Simulation summary

Calculations on AgNCO (P2_1/m) with GW (G₀W₀@r²SCAN) yield a theoretical widest gap near the Fermi level of 5.041 eV and a theoretical gap between filled and empty levels of 5.041 eV.